Computed values

- Zr7Ir3 in No. 186: r2SCAN mean Bader basin volume (Zr) 17.5 Å³, mean Bader basin volume (Ir) 29.8 Å³
- Ti2CoRh in No. 123: r2SCAN mean Bader basin volume (Ti) 9.8 Å³, mean Bader basin volume (Co) 16.3 Å³, mean Bader basin volume (Rh) 20.8 Å³
- AuScTe2 in No. 38: r2SCAN+rVV10 mean Bader basin volume (Au) 23.1 Å³, mean Bader basin volume (Sc) 12.1 Å³, mean Bader basin volume (Te) 32.5 Å³
- Tl5Sn3Br12 in No. 189: r2SCAN+rVV10 mean Bader basin volume (Tl) 31.0 Å³, mean Bader basin volume (Sn) 22.1 Å³, mean Bader basin volume (Br) 36.8 Å³